Crystal, Symmetry, System, Theory, Remark, Result
AuLi₃H₄O₄, "Cm, No. 8", -, SevenNet-l3i5 (machine-learned potential), -, softest optical mode frequency at q = 0 (negative if unstable) 68.01 cm^-1
BiSbTe₃, -, freestanding sheet, r2SCAN+D3(BJ), doubtful, electron affinity χ 4.28 eV